Simulation summary

[ωB97X-D3(BJ)] gaseous LuH, name: lutetium monohydride: charge on the Lu atom from Hirshfeld population analysis (HPA) = 0.27 e, charge on the H atom from Hirshfeld population analysis (HPA) = -0.27 e
[r²SCAN+rVV10] H-terminated Si0.5Ge0.5(100)-(2×1) with one H per dimer atom, etch step (*Ge)(*GeH)(*Si)SiH + H2O(g) → (*Ge)(*GeH)SiH(OH) + *SiH (H2O breaking the Si-Si back bond), silicon atom with starting bonds of 1.49 Å to hydrogen, 2.36 Å to silicon and 2.40 and 2.45 Å to germanium, losing the 2.36 Å bond, 1.22 nm² simulation cell (remark: one random arrangement of the alloy): ZPE(TS) − ZPE(adsorbed reactant) = -0.05 eV, ZPE(TS) − ZPE(separated reactants) = 0.00 eV, zero-point energy correction to the adsorption energy prior to reaction = 0.05 eV, ΔZPE of reaction, from isolated reactants to product = 0.01 eV
[transition-state theory on r²SCAN+rVV10] a-Ta2O5 with an OH site density of 4.7 sites/nm², reaction O-[C3H9Si]* + Hf(NMe2)4 → O-Hf(NMe2)3* + [C3H9Si]NMe2 (Hf(NMe2)4 = tetrakis(dimethylamido)hafnium) at a full inhibitor layer of (dimethylamino)trimethylsilane (bound by SiMe3(NMe2) + H* → SiC3H9* + C2H7N; 3.9 per nm²), 1.27 nm² supercell, gas pressure 10 Pa (remark: not checked against measurements; from a constrained structure, not a true saddle; one patch of a glass that a learned potential made; the final products' energy is unknown; the slab has a lower form; with estimated vibrations): log10 of the site-normalized net reaction rate in s⁻¹ at 150 °C, with competing channels neglected = -38.9, log10 of the site-normalized net reaction rate in s⁻¹ at 250 °C, with competing channels neglected = -32.8, log10 of the site-normalized net reaction rate in s⁻¹ at 350 °C, with competing channels neglected = -28.6
[r²SCAN with HSE06 band edges] ordered In0.25Al0.75P (P-43m, No. 215), Ag_{Al} center, ordered phase of the alloy (remark: less sure for a partly filled d or f shell; may be too deep; the host's gap may be too narrow): transition level ε(0/+) measured from the VBM = 0.33 eV, donor ionization energy (0/+) = 2.08 eV
[PBE0-D3(BJ)//ωB97X-D3(BJ)] gas-phase ion-pair formation e⁻ + TaMeCl2 → TaCl2⁺ + CH3⁻ + e⁻ (remark: not checked against measurements; a ground state's spin is unsure): thermochemical threshold at 0 K = 10.83 eV
[r²SCAN-D4//ωB97X-D3(BJ)] dissociative ionization of gas-phase CoOCl by electron impact to give CoCl⁺ + O + 2e⁻ (remark: not checked against measurements): thermochemical threshold at 0 K = 13.49 eV
[scalar-relativistic ωB97M-V] isolated neutral Br–Rh diatomic system, energy: CM frame, scattering: classical, potential: repulsive part, state: lowest found (remark: not checked against measurements): diffusion cross section at 100 eV = 4.51 Å², diffusion cross section at 300 eV = 2.95 Å², diffusion cross section at 1000 eV = 1.63 Å², diffusion cross section at 3000 eV = 0.852 Å²
[HSE06 ΔSCF on r²SCAN+rVV10 geometries] InGaZnO4 (amorphous, 6.9 surface OH per nm²), F atom (bonded to C; one of 6 alike) of intact adsorbed hexafluoroacetylacetone (enol), adsorbed at an areal density of 0.86/nm² (remark: its lab check passed, but had no case like this; one small patch, and a learned potential made the glass; the surface is metastable, as it has a lower form; at best metastable, as a reacted form is lower; a bond of the surface opens): fluorine 1s ionisation energy referred to the adsorbate-free surface's vacuum level after calibration against a single measured line = 693.21 eV
[r²SCAN-D4//ωB97X-D3(BJ)] gaseous Mo(NtBu)2(NMe2)2, name: bis(tert-butylimido)bis(dimethylamido)molybdenum (remark: not checked against measurements): vertical ionisation energy (VIE) = 6.58 eV, adiabatic ionisation energy = 6.57 eV, adiabatic electron affinity EA_ad = 0.34 eV, anion vertical electron detachment energy (VEDE) = 1.11 eV
[ωB97M-V//ωB97X-D3(BJ)] gaseous CHBr3, name: tribromomethane: E(cation//rearranged cation) − E(cation//neutral) = -0.30 eV
[ωB97M-V//ωB97X-D3(BJ)] gas-phase dissociation InMe2Et → InMeEt + CH3 (remark: not checked against measurements): bond cleavage energy at 0 K = 2.72 eV
[r2SCAN] diamond cubic Si (Fd-3m), interstitial vanadium (V, which isn't a vacancy), net spin 3 μB at charge +2 and 4 μB at charge +1 (remark: this level is far from its measurements; such energies were too low in their lab check): vertical transition energy for radiative electron capture, initial charge state +2 = 0.55 eV, vertical electron photoionization energy of the defect in charge state +1 = 0.59 eV, vertical photoluminescence energy for hole capture at charge +1 = 0.19 eV, vertical photoionization energy for hole emission from charge state +2 = 0.22 eV
[PBEsol on HSE06 geometries] alpha-quartz silica, nearest-neighbor V_{O}–V_{O} pair, charge -1, spin 1/2, about C2 symmetry, nucleus: Si with 3 O at 1.66 to 1.68 Å and 1 Si at 2.53 Å, 2.53 Å from the atom with the most spin, mean of 2 alike: atomic spin population (Voronoi partitioning) = 0.193 electrons
[HSE06-D3(BJ)//r²SCAN+rVV10] clean Si(001) 2×1, neutral Sn atom on Si's site, 2.36 nm² supercell (remark: r2SCAN+rVV10 missed its lab check): sixth-layer segregation energy, referenced to the ninth layer, negative if favourable = -0.02 eV
[r²SCAN+rVV10] porous organosilicate glass (SiCOH) with a CH3:Si ratio of 2:3 (Si27C18O45H54 model), reaction Si-O + H2O → Si-OH + H-O of one molecule with one Si-O bond, single reaction site picked for a low TS: breaking bond 1.61 Å, first shell of attacked Si 4 O, first shell of leaving O 2 Si, angle at leaving atom 133° (remark: barely checked against measurements; the glass is a bond-switching model; probably about 0.2 eV too low, to judge by coupled cluster on molecules): ETS (vs. free gas + empty glass) = 0.94 eV, ΔE‡ relative to the molecule's lowest minimum beside the bond = 1.35 eV
[r2SCAN] w-ZnO:Sr with Sr at 16.7% of cation sites, zero external stress, random alloy modelled by one Zn40Sr8O48 SQS, no domain walls (remark: not checked against measurements): C11 = 167 GPa, C12 = 108 GPa, C13 = 96 GPa, C33 = 163 GPa, C44 = 32 GPa